Computed values

At the revTPSS level, TiNb3Mo2C3 [P3m1] shows a calculated E_gap of 0.0 eV.
According to HSE06+D3(BJ), Ag2MgHgAs2S6 [P1] (-0.75% uniaxial strain along [100]) has a calculated E_gap of 2.4 eV.